Calculated properties

Compound	Symmetry	Case	Method	Remark	Result
acetylacetone dissociation (Hacac* → acac* + H*) on Ru(10-15)	-	Hacac: acetylacetone (enol), acac: acetylacetonate	harmonic transition-state theory on r2SCAN+rVV10//rev-vdW-DF2	the same calculation in rev-vdW-DF2 missed its lab check on barriers	decadic logarithm of the forward rate coefficient in s⁻¹ at 200 °C 7.4; decadic logarithm of the forward rate coefficient in s⁻¹ at 300 °C 8.4; decadic logarithm of the forward rate coefficient in s⁻¹ at 400 °C 9.1; log₁₀(k_−1/s⁻¹), reverse step, per site with θ = 1 for each reacting adsorbate, T = 300 °C 1.3; log10 of the reaction probability per gas-surface collision at 300 °C 0.0
first transition state in the aqueous cleavage of the Ge-Ge bond of Ge(GeH3)3-GeH3 (a cluster model of germanium) by F⁻	-	3 further explicit waters, etchant at 1 mol/L, direct path with no adduct; at this point: Ge-F forms and Ge-Ge breaks	ωB97M-V/SMD//B3LYP-D4	-	WBI of the Ge–Ge bond to the leaving group 0.06; intrinsic atomic orbital (IAO) charge on the Ge center 0.45 e; leaving Ge atom charge (IAO) -0.39 e; Wiberg index of the developing Ge···F bond 0.52
HCOO adsorbed on Rh(111) with an C precoverage of 4.0 nm⁻²	-	lateral cell area: 1.01 nm²	optB88-vdW//rev-vdW-DF2	the same calculation in rev-vdW-DF2 missed its lab check on clean surfaces	formation energy relative to H<sub>2</sub>O(g), CH<sub>4</sub>(g) and H<sub>2</sub>(g) 1.20 eV; adsorption energy difference from the bare surface (positive if weaker) 0.22 eV
amorphous In-Ga-Zn oxide (In:Ga:Zn = 1:3:2)	-	In atom (bonded to 6 O at 2.09 to 2.43 Å), defect-free, quenched sample 2	HSE06 on r2SCAN geometries	such values missed their lab check, which had only other elements; a learned potential made the glass	C_Q(¹¹⁵In) -204 MHz
substitutional F impurity at a lattice site 3.1 Å beneath the (100) surface of W	-	optimized geometry has F off its nominal site	rev-vdW-DF2	this method missed its lab check on pure metals	substitution energy of F for W (F referenced to gas-phase HF minus ½ H<sub>2</sub>, W to solid W) 4.42 eV; ΔE<sub>seg</sub> (this site minus the equivalent site at 4.6 Å depth) -0.53 eV
aluminium nitride	P6<sub>3</sub>mc, hexagonal	knocked-on aluminum atom, wurtzite structure, bonded to 4 N, 192-atom cell at 0 K, kicked along [0.78 0.11 -0.89 -1], 52° from pointing at a bonded neighbour, on a line that passes 1.0 Å from the Al atom 4.2 Å ahead, one trajectory after a recoil of 42.8 eV	r2SCAN molecular dynamics	-	recoil atom kinetic energy after 3.22 fs 39.91 eV; recoil atom kinetic energy after 5.17 fs 36.72 eV; recoil atom kinetic energy after 7.2 fs 33.81 eV; recoil atom kinetic energy after 10.77 fs 29.22 eV; recoil atom kinetic energy after 16.22 fs 23.10 eV; recoil atom kinetic energy after 24.41 fs 7.70 eV
4H-SiC	P63mc	Mg on Si's site, 4H polytype, charge 0, spin 1, on the quasi-cubic site of Si, about Cs symmetry, nucleus: Mg with 4 C at 2.06 to 2.15 Å, part of the defect, 2.15 Å from the atom with the most spin	r2SCAN on HSE06 geometries	-	C<sub>Q</sub>(²⁵Mg) -12.8 MHz; Voronoi atomic spin population ρ 0.093 electrons
a-SiO<sub>2</sub> (4.1 OH/nm²)	-	MoO2Cl2 adsorbed on a full inhibitor layer of (dimethylamino)trimethylsilane (bound by SiMe3(NMe2) + H* → SiC3H9* + C2H7N; 2.8 per nm²), slab cell with a surface area of 1.45 nm²	transition-state theory on optB88-vdW//r2SCAN+rVV10	not checked against measurements; one patch of a glass that a learned potential made; the slab has a lower form; with estimated vibrations	log10 of the rate constant for non-dissociative desorption in s⁻¹ at 250 °C 12.3
hafnium zirconate	Pc, monoclinic	C<sub>O</sub>-F<sub>O</sub> associate, polar orthorhombic phase, alternating Hf and Zr (001) planes, charge state -3, at the O site coordinated by 2 Hf (2.12–2.24 Å) and 2 Zr (2.15–2.26 Å) and the O site coordinated by 2 Hf (2.04–2.13 Å) and 1 Zr (2.17 Å)	DFT (r2SCAN)	-	Bader atomic charge at a single Hf site (distance to defect centre: 1.5 Å) 2.49 e; Bader atomic charge at a single O site (distance to defect centre: 1.9 Å) -1.35 e; Bader atomic charge at a single O site (distance to defect centre: 2.0 Å) -1.35 e; Bader atomic charge at a single Hf site (distance to defect centre: 2.4 Å) 2.51 e; Bader atomic charge at a single Zr site (distance to defect centre: 2.5 Å) 2.04 e; Bader atomic charge at a single O site (distance to defect centre: 2.9 Å) -1.31 e
complexation equilibrium [CuF<sub>3</sub>(H<sub>2</sub>O)]⁻(aq) + F⁻(aq) ⇌ [CuF<sub>4</sub>]²⁻(aq) + H<sub>2</sub>O	-	-	ωB97M-V/C-PCM//B3LYP-D4 with no outer waters	the same calculation in ωB97M-V/SMD missed its lab check	log stability constant (log₁₀ K) at 25 °C 6.2
Re(0001) with 1.0×10¹⁴ cm⁻² F adsorbed on the terrace	-	etch step *ReF + *F → ReF2(g) (the Re is an adatom, and takes F from the terrace), A = 1.05 nm² per surface cell	transition-state theory on rev-vdW-DF2//r2SCAN+rVV10	not checked against measurements; a higher saddle may lie on the way; the products lie above the transition state	log10 of the barrier-crossing rate constant in s⁻¹ at 25 °C 3.2; log10 of the barrier-crossing rate constant in s⁻¹ at 250 °C 7.4; log10 of the barrier-crossing rate constant in s⁻¹ at 600 °C 9.6
single copper adatom on copper (111) with a quarter-monolayer nitrogen coverage	-	-	r2SCAN+rVV10	not checked against measurements; the added element's arrangement is assumed	adatom migration barrier for hopping in the most favorable direction 0.890 eV
Al2O3 on Al0.25Ga0.75N(0001)	-	O atom (bonded to 3 Al at 1.77 to 1.85 Å; 1.1 Å into the amorphous Al2O3 from the interface at the N face (000-1) of Al0.25Ga0.75N) in a stack	hybrid DFT (HSE06)	one small model of the interface; the glass has partly ordered	O IAO charge (ground state) -0.87 e
gas-phase dissociation PhOMe → Ph + OCH3	-	parent molecule: anisole	r2SCAN-D4//ωB97X-D3(BJ)	not checked against measurements	bond dissociation energy at 0 K 3.98 eV
organosilicate glass (SiCOH) with CH2 as a quarter of its bridges (modelled as Si32C16O48H32)	-	reaction Si-O + HF → Si-F + H-O of one molecule with one Si-O bond, at one 1.62 Å bond picked as typical, with the attacked Si bonded to 4 O, and the leaving O to 2 Si at an angle of 144° to the bond	rev-vdW-DF2 on r2SCAN+rVV10 geometries	not checked against measurements; the glass is a bond-switching model	energy of the pre-reaction complex relative to the gas-phase molecule and the bare glass -0.47 eV
2H-MoS<sub>2</sub> (space group P63/mmc) doped with 2.3×10²¹ cm⁻³ niobium occupying 12.5% of the molybdenum sites	-	periodically doped bulk layered solid, neutral dopants, cell held at the pristine r2SCAN+rVV10 size and shape, no spin-orbit interaction	LAK on r2SCAN+rVV10 geometries	not checked against measurements	shift with doping of the lowest-lying state of the split conduction band minimum (CBM) 0.083 eV; Bloch spectral weight of the lowest-lying level of the split CB edge 71 %; change in energy on doping of the second-lowest level arising from the conduction band edge splitting 0.155 eV; spectral weight of the first excited sublevel of the split conduction band minimum (CBM) 19 %
an extra Al atom in silicon-rich hydrogenated amorphous silicon nitride (SiN:H) with 13% H	-	charge +1, Fermi level at mid-gap, mean over cells' lowest sites	r2SCAN+rVV10 on r2SCAN geometries	not checked against measurements; the glass is a bond-switching model	solution energy relative to bulk Al 0.17 eV; formation energy with μ_Al set to the energy of an isolated Al atom -3.56 eV
silicon (100) surface (2×1) whose dimers each carry one hydrogen atom and one NH<sub>2</sub> group, with all the groups on the same side of the row	-	surface N atom (bonded to 3 H and Si; donating an H bond to Cl, donating an H bond to N; 0.1 Å below the adsorbate-free surface's top heavy atom) beside reacted Cl2 (split into Cl (on Si) and Cl (with no bond to the surface)), at a coverage of 0.85/nm²	r2SCAN ΔSCF on r2SCAN+rVV10 geometries	other products may be lower	BE(N 1s) relative to E<sub>vac</sub> of the surface prior to adsorption (single-line experimental calibration) 404.54 eV
amorphous HfO2 with 6.7 OH per nm²	-	surface Hf atom (bonded to 6 O, and to P of the adsorbate; 3.3 Å below the adsorbate-free surface's top heavy atom) beside intact adsorbed PH3, coverage 0.84 per nm²	r2SCAN ΔSCF on r2SCAN+rVV10 geometries	its lab check passed, but had no case like this; one small patch, and a learned potential made the glass; its calibration, in a metal, may not carry over; less sure for a transition metal in a compound	BE(Hf 4f7/2) relative to E<sub>vac</sub> of the surface prior to adsorption (single-line experimental calibration) 20.75 eV
borophosphosilicate glass (BPSG) with 3 B and 2 P atoms per 14 Si atoms (Si<sub>28</sub>B<sub>6</sub>P<sub>4</sub>O<sub>75</sub> cell)	-	reaction P-O + H2 → P-H + H-O of one molecule with one P-O bond, one representative bond, r = 1.57 Å, attacked atom P (neighbors O ×4), leaving atom O (neighbors P ×1, Si ×1, bond angle 128°)	r2SCAN+rVV10	the glass is a bond-switching model; the highest of 2 saddles; the H passes by way of another atom; a higher saddle may lie on the way	zero-point energy (ZPE) contribution to the transition state energy, referenced to the isolated molecule and the empty glass 0.12 eV
glassy SiO_x at x = 1.75 (Si<sub>40</sub>O<sub>70</sub> structural model)	-	reaction Si-Si + HF → Si-F + H-Si of one molecule with one Si-Si bond, at one 2.37 Å bond picked for a low transition state, with the attacked Si bonded to 3 O and 1 Si, and the leaving Si to 3 O and 1 Si at angles of 107°, 110° and 112° to the bond, at the transition state	r2SCAN+rVV10	the glass is a bond-switching model; other bonds change too; the highest of 2 saddles; a higher saddle may lie on the way	imaginary frequency (rest of the glass fixed) 796 cm-1; Si···Si separation between the attacked centre and the departing atom 2.78 angstrom; interatomic distance from the attacked Si center to the F of the reacting molecule 2.74 angstrom; r(F_mol···H_transferred) 1.37 angstrom; Si···H distance (leaving atom to transferred atom) 1.70 angstrom
[Bi(C<sub>2</sub>H<sub>8</sub>NO)(OH)(H<sub>2</sub>O)<sub>5</sub>]³⁺ dissolved in water	-	distorted pentagonal bipyramidal, singlet, ligand bound by 1 alcohol OH, protonated at amine N and coordinated alcohol O; ligand, in any protonation state: ethanolamine	B3LYP-D4/C-PCM with no outer waters	-	d(O–H) of the most positively charged hydrogen 0.972 angstrom; vibrational zero-point energy 652.0 kJ mol⁻¹; Bi coordination number 7
O_i at the Σ5(310)[001] STGB in L1_2 Al<sub>3</sub>Sc	-	solute coverage 1.89 atoms/nm²	PBEsol + Landauer transport	the same calculation in r2SCAN missed its lab check on pure metals' clean boundaries; may not be converged	increase in resistance-area product over the clean boundary 0.22 fΩ m²; specific resistance (resistance × area) 1.98 fΩ m²; electron reflection coefficient R (mean) 53.5 %; Landauer–Büttiker conductance per unit area 0.2705 ×10¹⁵ S/m²
dissociative electron capture by gaseous HNiPr<sub>2</sub> to give NiPr<sub>2</sub>⁻ and atomic hydrogen	-	parent molecule: diisopropylamine	PBE0-D3(BJ)//ωB97X-D3(BJ)	not checked against measurements	0 K thermochemical limit for the reaction 3.18 eV